## a-InGaZnO (In:Ga:Zn = 1:1:2), Zn atom (bonded to 4 O; 2.59 Å from the defect) at interstitial H (charge -1; as H on metal; nearest metals Zn at 1.7 Å, Ga at 1.7 Å, Zn at 2.6 Å, Ga at 3.2 Å and In at 3.3 Å)
DFT (r2SCAN) results
remark: such values missed their lab check; a learned potential made the glass; usually not the lowest form at this charge; includes a lasting rearrangement of the glass
⁶⁷Zn NMR quadrupolar coupling parameter C_Q: 23.1 MHz
quadrupolar asymmetry: 0.14

## amorphous Ga-Zn mixed oxide with a molar Ga-to-Zn ratio of 1:1, Zn atom (bonded to 5 O at 1.91 to 2.28 Å), defect-free, quenched sample 4
LAK on r2SCAN geometries results
remark: such values missed their lab check; a learned potential made the glass
⁶⁷Zn NMR quadrupolar coupling parameter C_Q: 35.3 MHz

## amorphous Ga-Zn mixed oxide with a molar Ga-to-Zn ratio of 1:5, Zn atom (bonded to 4 O; 3.88 Å from the defect) at an O vacancy (charge 0; the missing O was bonded to 1 Ga and 3 Zn; nearest metals Ga at 1.4 Å, Zn at 1.7 Å, Zn at 2.0 Å, Zn at 2.3 Å and Zn at 3.4 Å)
DFT (r2SCAN) results
remark: such values missed their lab check; a learned potential made the glass
⁶⁷Zn NMR quadrupolar coupling parameter C_Q: -18.3 MHz
quadrupolar asymmetry: 0.54

## low-density amorphous InGaZnO4 (4.75 g/cm³), Zn atom (bonded to 3 O; 2.50 Å from the defect) at two interstitial H from a split H2 (charge 0; as one H on metal and a hydroxyl; the metals nearest to either H are Zn at 1.6 Å, Ga at 2.5 Å, Zn at 2.5 Å, Ga at 3.2 Å and In at 3.7 Å)
HSE06 on r2SCAN geometries results
remark: such values missed their lab check; a learned potential made the glass
⁶⁷Zn NMR quadrupolar coupling parameter C_Q: 55.2 MHz

## a-InGaZnO (In:Ga:Zn = 2:1:3), Zn atom (neighbours O at 1.88, 1.92, 2.10 and 2.11 Å; nearest metal Zn at 2.76 Å; 2.46 Å from the defect) at interstitial H (charge +1; as a hydroxyl; nearest metals Zn at 2.4 Å, Zn at 2.5 Å, Zn at 2.6 Å, Ga at 2.9 Å and Zn at 3.2 Å)
HSE06 on r2SCAN geometries results
remark: such values missed their lab check; a learned potential made the glass; includes a lasting rearrangement of the glass
⁶⁷Zn NMR quadrupolar coupling parameter C_Q: -35.0 MHz
quadrupolar asymmetry: 0.51

## amorphous In-Zn mixed oxide with a molar In-to-Zn ratio of 1:3, Zn atom (bonded to 4 O and 1 H; to 4 O without the defect; 1.78 Å from the defect) at an O vacancy holding one H (charge +1; as H on metal; the missing O was bonded to 1 In and 3 Zn; nearest metals Zn at 1.8 Å, Zn at 2.0 Å, In at 2.4 Å, Zn at 2.5 Å and Zn at 3.0 Å)
DFT (r2SCAN) results
remark: such values missed their lab check; a learned potential made the glass
⁶⁷Zn NMR quadrupolar coupling parameter C_Q: -10.6 MHz
quadrupolar asymmetry: 0.60

## a-InGaZnO (In:Ga:Zn = 3:2:1), Zn atom (bonded to 4 O; to 5 O without the defect; 2.83 Å from the defect) at interstitial H (charge +1; as a hydroxyl; nearest metals Ga at 2.4 Å, Zn at 2.4 Å, Zn at 2.6 Å, In at 2.6 Å and In at 2.7 Å)
DFT (r2SCAN) results
remark: such values missed their lab check; a learned potential made the glass
⁶⁷Zn NMR quadrupolar coupling parameter C_Q: 20.9 MHz
quadrupolar asymmetry: 0.38

## amorphous In-Zn mixed oxide with a molar In-to-Zn ratio of 1:2, Zn atom (bonded to 4 O; 2.65 Å from the defect) at interstitial H (charge -1; as a hydroxyl; nearest metals Zn at 2.5 Å, Zn at 2.6 Å, Zn at 2.7 Å, Zn at 2.8 Å and Zn at 2.9 Å)
HSE06 on r2SCAN geometries results
remark: such values missed their lab check; a learned potential made the glass; it may ionize in a larger cell; metals trap two of the electrons, and in HSE06 such forms are almost never as stable as charge +1; includes a lasting rearrangement of the glass
⁶⁷Zn NMR quadrupolar coupling parameter C_Q: 27.1 MHz

## amorphous Ga-Zn oxide (Ga:Zn = 1:2), Zn atom (bonded to 3 O; to 4 O without the defect; 2.80 Å from the defect) at an O vacancy holding two H (charge +2; as one H on metal and a hydroxyl; the missing O was bonded to 1 Ga and 3 Zn; nearest metals Ga at 1.7 Å, Zn at 2.3 Å, Zn at 2.8 Å, Zn at 3.0 Å and Zn at 3.4 Å)
HSE06 on r2SCAN geometries results
remark: such values missed their lab check; a learned potential made the glass
⁶⁷Zn NMR quadrupolar coupling parameter C_Q: 50.0 MHz

## a-InGaZnO (In:Ga:Zn = 1:2:1), Zn atom (bonded to 3 O and 1 H; to 4 O without the defect; 1.91 Å from the defect) at an O vacancy holding one H (charge -1; as H on metal; the missing O was bonded to 1 In, 1 Ga and 1 Zn; nearest metals In at 1.6 Å, Zn at 1.9 Å, Ga at 2.1 Å, Ga at 3.1 Å and Ga at 3.3 Å)
DFT (r2SCAN) results
remark: such values missed their lab check; a learned potential made the glass; it may ionize in a larger cell; metals trap two of the electrons, and in HSE06 such forms are almost never as stable as charge +1; includes a lasting rearrangement of the glass
⁶⁷Zn NMR quadrupolar coupling parameter C_Q: 14.8 MHz
quadrupolar asymmetry: 0.30

## amorphous In-Zn mixed oxide with a molar In-to-Zn ratio of 1:5, Zn atom (bonded to 4 O; 3.05 Å from the defect) at interstitial H (charge +1; as a hydroxyl; nearest metals Zn at 2.4 Å, Zn at 2.4 Å, Zn at 2.5 Å, Zn at 2.8 Å and Zn at 2.8 Å)
LAK on r2SCAN geometries results
remark: such values missed their lab check; a learned potential made the glass
⁶⁷Zn NMR quadrupolar coupling parameter C_Q: 29.8 MHz

## amorphous Ga-Zn mixed oxide with a molar Ga-to-Zn ratio of 2:1, Zn atom (bonded to 4 O; 3.95 Å from the defect) at interstitial H (charge -1; as H on metal; nearest metals Ga at 1.6 Å, Zn at 1.8 Å, Ga at 2.9 Å, Ga at 3.2 Å and Zn at 3.2 Å)
HSE06 on r2SCAN geometries results
remark: such values missed their lab check; a learned potential made the glass; usually not the lowest form at this charge
⁶⁷Zn NMR quadrupolar coupling parameter C_Q: -26.3 MHz